C-type Y$_{2}$O$_{3}$, H$_\text{i}$-O$_\text{i}$ complex, net charge +1 e; DFT (r2SCAN); q$_{Bader}$(Y) for one atom 1.0 Å from the defect center 2.20 e; q$_{Bader}$(O) for one atom 1.6 Å from the defect center -0.80 e; q$_{Bader}$(O) for one atom 1.8 Å from the defect center -1.44 e; q$_{Bader}$(O) for one atom 2.1 Å from the defect center -0.74 e; q$_{Bader}$(O) for one atom 2.4 Å from the defect center -1.46 e; q$_{Bader}$(O) for one atom 2.6 Å from the defect center -1.46 e
interstitial Y in amorphous InGaZnO$_{4}$, charge: +3, configurational average over supercells; DFT (r2SCAN) (remark: a learned potential made the glass); Bader charge of yttrium (Y) at the saddle point of the diffusion hop 2.22 e; net spin moment at the migration saddle point 0 μ_B; distance from Y to its nearest atom at the transition state of migration 2.09 Å; deformation energy of the glass at the diffusion transition state 6.62 eV